Computed values

formula & symmetry & system & functional & result \\
\hline
2H-WTe2 & P63/mmc & sheet, 1 layer & rev-vdW-DF2 & ⟨dNN⟩ 2.741 Å; height difference Δz between the highest and lowest atoms 3.645 Å; a-axis lattice constant 3.546 Å \\
MoTaGe₂Si₂(100) & C2/m, #12 & 16.3 Å slab & DFT-PBEsol & ⟨dNN⟩ 2.629 Å; film thickness t from the outermost nuclear positions 14.88 Å; shortest interatomic contact 2.527 Å \\
ordered Zr₀.₅Ti₀.₅N(110) & P4/mmm, #123 & 6.7 Å slab & DFT-PBE & ⟨dNN⟩ 2.153 Å; film thickness t from the outermost nuclear positions 4.641 Å; shortest interatomic contact 2.011 Å \\
SnAg₃ & - & (100) film, roughly 7 Å in thickness, outermost Ag sites occupied by Pd & DFT-PBEsol & ⟨dNN⟩ 2.765 Å; height difference Δz between the highest and lowest atoms 4.851 Å; distance from a substituted site to the nearest host atom in the film 2.719 Å \\
zinc-blende CuCl(110) & - & 7.5 Å slab & DFT-PBEsol & ⟨dNN⟩ 2.244 Å; film thickness t from the outermost nuclear positions 6.096 Å; shortest interatomic contact 2.237 Å \\
Pb & - & (0001) film, roughly 15 Å in thickness, outermost Pb sites occupied by Ge & DFT-PBE & ⟨dNN⟩ 3.155 Å; height difference Δz between the highest and lowest atoms 10.67 Å; distance from a substituted site to the nearest host atom in the film 3.068 Å \\
ordered In₀.₅Ga₀.₅N(010) & R3̄m, #166 & 6.4 Å slab & DFT-PBE & ⟨dNN⟩ 2.024 Å; film thickness t from the outermost nuclear positions 5.146 Å; shortest interatomic contact 1.931 Å \\
ordered In₀.₂₅Al₀.₇₅P(112̄0) & P3m1, #156 & 4.0 Å slab & DFT-PBE & ⟨dNN⟩ 2.339 Å; film thickness t from the outermost nuclear positions 2.688 Å; shortest interatomic contact 2.309 Å \\